Simulation summary

formula & space group & method & E_f [eV per atom] \\
\hline
N1 O5 V1 & P4/nmm & rev-vdW-DF2 & -1.06 \\